Formula & Space group & Case & Functional & Result \\
\hline
tetragonal CuBO$_2$ & I-42d & Pb$_\text{B}$, substitution level 1/10 & GGA-PBEsol & net magnetic moment of the simulation cell (spin only) 1 μB; largest local magnetic moment (spin contribution) 0.217 μB \\
rhombohedral OsBaF$_6$ & R-3m & La$_\text{Ba}$, substitution level 1/4 & r²SCAN & net magnetic moment of the simulation cell (spin only) 7 μB; largest local magnetic moment (spin contribution) 1.111 μB \\
trigonal RhTeBr & P3m1 & Mn$_\text{Rh}$, substitution level 1/9 & PBEsol+SOC & net magnetic moment of the simulation cell (spin only) 3.993 μB; largest local magnetic moment (spin contribution) 3.848 μB; largest orbital moment magnitude on any atom 0.025 μB \\
monoclinic Zn$_4$Mg$_3$O$_7$ & C2/m & neutral V$_\text{Zn}$ (site 2 of 2), 28-atom simulation cell & DD-RSH-CAM & net magnetic moment of the simulation cell (spin only) 2 μB \\